Calculated properties

formula & space group & theory & formation energy [eV/atom] \\
\hline
Ag3Cu & P63/mmc, #194 & GGA-PBEsol & 0.08 \\